cubic Ni7Ag [Fm-3m] | r²SCAN (remark: without LO-TO splitting) | highest-frequency Γ mode without LO–TO splitting: 315 cm⁻¹
monoclinic Hf2ZrTi3N6 [C2/m], at a pressure of 3 GPa | r²SCAN (remark: without LO-TO splitting) | highest-frequency Γ mode without LO–TO splitting: 560 cm⁻¹
tetragonal MoMnFeAl [P4mm], under biaxial strain of +3.6% in the (100) plane, other dimensions fixed | r²SCAN (remark: without LO-TO splitting) | highest-frequency Γ mode without LO–TO splitting: 336 cm⁻¹
tetragonal V2Al [I4/mmm] | GGA-PBEsol (remark: without LO-TO splitting) | highest-frequency Γ mode without LO–TO splitting: 354 cm⁻¹
hexagonal Ti4Mg3 [P6/mmm] | EAM (force field) (remark: without LO-TO splitting) | highest-frequency Γ mode without LO–TO splitting: 580 cm⁻¹
tetragonal RuPt2Cd [P4/mmm] | PET-OMAD-S (machine-learned potential) (remark: without LO-TO splitting) | highest-frequency Γ mode without LO–TO splitting: 212 cm⁻¹
trigonal Ca2Au2AsSb [P3m1] | r²SCAN (remark: without LO-TO splitting) | highest-frequency Γ mode without LO–TO splitting: 201 cm⁻¹
orthorhombic Cd2Zn3S3Se2 [Imm2] | GGA-PBEsol (remark: without LO-TO splitting) | highest-frequency Γ mode without LO–TO splitting: 305 cm⁻¹